Simulation summary

Formula	Symmetry	Functional	Remark	net magnetization [μB/atom]
CaSnN2	Fdd2	r2SCAN+rVV10	-	0.00
LaIr6GeAs3	P-6m2	r2SCAN	-	0.00
ZnInGa2As3Te	Pmn21	r2SCAN+rVV10	-	0.00
YCu	Cmcm	r2SCAN	-	0.00
LiTaO3	Pnma	HSE06	-	0.00
Au3Zn2Al	P-3m1	r2SCAN	-	0.00
CsAl3Sb2Te2	C2/c	r2SCAN+rVV10	-	0.00
Na2TiN2	C2/c	r2SCAN	-	0.00
Ta17C9N10	C2/m	r2SCAN	-	0.00
SrO2·8H2O	P2/c	r2SCAN	-	0.00
KHf2(AsO4)3	R-3c	r2SCAN	-	0.00
BaScPt3	P-3m1	r2SCAN+rVV10	-	0.00
LuScAl2O6	Pmn21	HSE06	-	0.00
FeAlCr2O6	R3	HSE06	-	0.00
Pr8O7Br8	P-4m2	r2SCAN+rVV10	4f moments left out	0.00
Sr3As8Te3	Pmn21	r2SCAN+rVV10	-	0.00
LiBaPdAlS4	I-4	HSE06	-	0.00
Dy2Ru2GaSi3	P21/m	PBEsol	4f moments left out	0.00
CsAg5Te3	P42/mnm	HSE06	-	0.00
Ti5Ag4	I4/mmm	r2SCAN	-	0.00
SrLaPrCo2ThO8	Cm	HSE06	4f moments left out	0.00
PbO (lead(II) oxide)	I4/mmm	r2SCAN	-	0.00
RbTaNb2O8	C2/c	r2SCAN+rVV10	-	0.00
Na12Nb4O15(O2)	P1	HSE06	-	0.00
Lu3YO6	R-3	PBE0	-	0.00
SrY2Al2Ge2Te3	R3m	r2SCAN+rVV10	-	0.00
Ba3Sc2Te2O12	P-6m2	r2SCAN	-	0.00
AcNi2As2	Pnma	PBEsol	-	0.00
BeGaB3O7	C2221	HSE06	-	0.00
Hf3Ru2Tl2	I4/mmm	r2SCAN	-	0.00
LiMgGeSe3	P-31m	r2SCAN	-	0.00
ThPa2Te9	P21/c	optB86b-vdW	-	0.00